| Formula | Symmetry | System | Functional | Remark | Surface energy σ [J m-2] |
|---|---|---|---|---|---|
| (112̄0) WMoN₂ surface | P3m1 | t_film = 7.2 Å | DFT-LDA | - | 1.74 |
| (110) B1 AlN surface | - | t_film = 12.9 Å | r2SCAN meta-GGA | doubtful: it includes the strain energy of another functional's geometry | 3.51 |
| (101̄0) MgZnO₂ surface | R3̄m | t_film = 3.5 Å | MACE-MPA-0 (machine-learned potential) | - | 1.39 |
| (110) GaSnTe₂ surface | P4/mmm | t_film = 6.1 Å | r2SCAN meta-GGA | - | 0.14 |
| VTaC2 | R-3m | (11-20) surface, 4.6 Å film | DFT (PBEsol) | doubtful: it includes the strain energy of another functional's geometry | 3.61 |
| ScInN2 | P3m1 | (11-20) surface, 7.1 Å film | DFT (PBEsol) | - | 1.54 |
| (0001) Te-I surface | - | t_film = 7.9 Å | DFT (PBEsol) | - | 0.74 |
| auricupride (AuCu₃) | - | (111) face, t_film = 10.7 Å | EAM (force field) | - | 1.32 |